crystal, system, theory, remark, result
O interstitial in amorphous In-Ga-Zn-O (In:Ga:Zn = 5:1:6), "at a site where it rests at charge 0 as a peroxide ion, with O bonded to Zn at 2.15 Å, In at 2.26 Å, Zn at 2.45 Å, and O bonded to Zn at 2.01 Å, In at 2.23 Å, Ga at 2.32 Å", HSE06, "a learned potential made the glass; not checked against measurements, and a related check on crystals missed; the RPA puts such levels lower in energy; one site in one model", transition level below conduction band (0/-2) 0.42 eV
C2H5* dissociation to C2H4* + H* on the NiSi(111) surface exposing both Ni and Si, -, harmonic transition-state theory on rev-vdW-DF2, this method missed its lab check on barriers, "log10 of the forward rate constant in s⁻¹ (200 °C) -2.6; log10 of the forward rate constant in s⁻¹ (300 °C) -0.1; log10 of the forward rate constant in s⁻¹ (400 °C) 1.7; log10 of the backward rate constant in s⁻¹ (300 °C, per site at unit coverages) -1.5"